Computed values

Compound & Symmetry & Case & Method & Remark & Result \\
\hline
YAl$_{3}$O$_{6}$ & C2/m & neutral missing aluminum atom (6-fold site), 30-atom supercell & LDA & - & total spin moment per cell 2.999 Bohr magnetons; maximum site-projected spin moment 0.335 Bohr magnetons \\
Sc$_{2}$GaAl$_{3}$N$_{6}$ & Cm & neutral missing scandium atom (site 1 of 2), 36-atom supercell & PBE & doubtful: the moment doesn't fit the electron count, so bands are partly filled on this k-mesh & total spin moment per cell 1.629 Bohr magnetons; maximum site-projected spin moment 0.721 Bohr magnetons \\
Ti$_{2}$NbVO$_{8}$ & P1 & zirconium atom occupying a titanium lattice site (site 2 of 2), 1 in every 6 substituted & HSE06 & doubtful & total spin moment per cell 6 Bohr magnetons \\
AlBN$_{2}$ & R3m & neutral missing nitrogen atom (next to 1 Al and 3 B), 28-atom supercell & PBEsol & doubtful & total spin moment per cell 0.489 Bohr magnetons; maximum site-projected spin moment 0.021 Bohr magnetons \\
ZnAl6SnN8 & Pm & neutral N vacancy (site 2 of 6), 32-atom cell & LDA & doubtful & total spin moment per cell 0.340 Bohr magnetons; maximum site-projected spin moment 0.077 Bohr magnetons \\
ringwoodite (magnesium orthosilicate) & - & gallium atom occupying a silicon lattice site, Ga doping level: 25% & PBE & - & total spin moment per cell 0.999 Bohr magnetons; maximum site-projected spin moment 0.093 Bohr magnetons \\
InGa$_{5}$N$_{6}$ & P1 & neutral missing gallium atom (site 4 of 5), 24-atom supercell & TPSS & - & total spin moment per cell 3 Bohr magnetons; maximum site-projected spin moment 0.521 Bohr magnetons \\
SiO$_{2}$ (silica) & C2 & boron atom occupying a silicon lattice site (site 1 of 3), 1 in every 8 substituted & PBEsol & - & total spin moment per cell 1 Bohr magnetons; maximum site-projected spin moment 0.222 Bohr magnetons \\
MgScAlO$_{4}$ & R3m & germanium atom occupying an aluminum lattice site, +0.5% biaxial strain in the (0001) plane (indexed on the ordered cell), 1 in 4 & PBE & doubtful & total spin moment per cell 0.122 Bohr magnetons; maximum site-projected spin moment 0.036 Bohr magnetons \\
TiSi$_{5}$C$_{6}$ & P3m1 & indium atom occupying a titanium lattice site, 1 in every 4 substituted & PBE & doubtful & total spin moment per cell 0.393 Bohr magnetons; maximum site-projected spin moment 0.030 Bohr magnetons \\
GeHfO$_{4}$ & P6$_{3}$mc & bismuth atom occupying a germanium lattice site, 1 in every 6 substituted & rSCAN & - & total spin moment per cell 1 Bohr magnetons; maximum site-projected spin moment 0.229 Bohr magnetons \\
CaHF (calcium hydride fluoride) & F$\bar{4}$3m & yttrium atom occupying a calcium lattice site, 1 in every 8 substituted & LDA & - & total spin moment per cell 0.991 Bohr magnetons; maximum site-projected spin moment 0.219 Bohr magnetons \\
CsTlSnF6 & P3m1 & neutral F vacancy (1-fold site), 27-atom cell & PW91 & - & total spin moment per cell 1 Bohr magnetons; maximum site-projected spin moment 0.466 Bohr magnetons \\
cubic perovskite RbZnF3 & Pm-3m & neutral Zn vacancy, 35-atom cell & PBE & - & total spin moment per cell 1.999 Bohr magnetons; maximum site-projected spin moment 0.105 Bohr magnetons \\
AlN (aluminum nitride) & - & carbon atom occupying a nitrogen lattice site, 1 in every 18 substituted & PBE & - & total spin moment per cell 0.998 Bohr magnetons; maximum site-projected spin moment 0.277 Bohr magnetons \\
willemite-II silicon nitride & I$\bar{4}$3d & indium atom occupying a silicon lattice site, In doping level: 16.7% & PBEsol & - & total spin moment per cell 0.981 Bohr magnetons; maximum site-projected spin moment 0.120 Bohr magnetons \\